At the r2SCAN+rVV10 level, an antipolar Pbca Hf0.5Zr0.5O2 (001) slab in vacuum (6 cation layers) (hkl w.r.t. the 10.0 × 5.2 × 5.1 Å cell, planes alternately Hf and Zr, clean surfaces, 1 Sr_Hf and 1 V_O in a 53 Å² lateral cell, dopants at the film centre) (remark: not checked against measurements; the doped film is only metastable) shows a site-averaged strontium effective coordination number of 7.3, an average bond length around strontium of 2.476 angstrom, an average atoms-in-molecules (AIM) charge on strontium of 1.59 e, a shortest Sr–V_O distance of 2.07 angstrom and a mean bond-vector change far from the dopant atoms of 0.13 angstrom.